We ran RPBE on Nb diffusion along the Σ13 (431)[-111] STGB in bcc Mo (remark: the same calculation in r2SCAN missed its lab check) and found that its energy difference between substitutional Nb and the most stable state of Nb there is 0.00 eV, its energy of the Nb–vacancy complex on Mo sites above the most stable Nb configuration there is 1.53 eV and its ΔE of the Nb interstitial or interstitialcy vs. the most stable Nb configuration there is 2.13 eV.
We ran RPBE on Nb transport along the (11-22)/[1-100] symmetric tilt grain boundary in hexagonal close-packed Ru (remark: the same calculation in r2SCAN missed its lab check) and found that its energy difference between substitutional Nb and the most stable state of Nb there is 0.00 eV and its energy of the Nb–vacancy complex on Ru sites above the most stable Nb configuration there is 1.89 eV.